Computed values

r2SCAN+rVV10 run on TeO3 [Cmcm] finished: net magnetic moment = 0.00 μB/atom
r²SCAN run on Sc3InO [P63/mmc] (remark: the magnetic order is undecided) finished: net magnetic moment = 0.09 μB/atom
r²SCAN run on Ir2Si [P-62m] finished: net magnetic moment = 0.00 μB/atom
r²SCAN run on W2Ni3P [P63/mmc] (remark: the magnetic order is undecided) finished: net magnetic moment = 0.20 μB/atom
r²SCAN run on PrIr3Ga2 [P6/mmm] (remark: 4f moments left out) finished: net magnetic moment = 0.00 μB/atom
r²SCAN run on Ti2ReN [R-3m] finished: net magnetic moment = 0.00 μB/atom
r2SCAN+rVV10 run on Sc3Bi [Pm-3m] finished: net magnetic moment = 0.85 μB/atom
r²SCAN run on Ca2HfGeO6 [R3] finished: net magnetic moment = 0.00 μB/atom